Calculated properties

Ag₂HPS₄ in No. 1 was studied in OFR2, where its computed band gap equals 1.95 eV. Ca_La (site 1 of 3) in GaRu₂La₅ in No. 69 (1-in-20 replacement) was studied in r2SCAN meta-GGA, where its energy of substitution equals 0.34 eV.